HSE run on an O vacancy with added NH near the interface of amorphous HfO2 on amorphous In2O3, 1.3 Å into the amorphous In2O3 from interface 1 (remark: one site in one model; a nearby site is lower; a lower state of another sort isn't counted; a lower structure may be missing; not checked against measurements) finished: binding energy (positive if bound) relative to a free NH radical (Fermi level at the CBM of amorphous In2O3) = 1.83 eV
HSE run on O vacancy with added NH near the a-Al2O3/a-InGaZnO4 interface, 5.1 Å into the a-Al2O3 from interface 1 (remark: one site in one model; not checked against measurements) finished: binding energy (positive if bound) relative to a free NH radical (charge 0 before and after) = 6.82 eV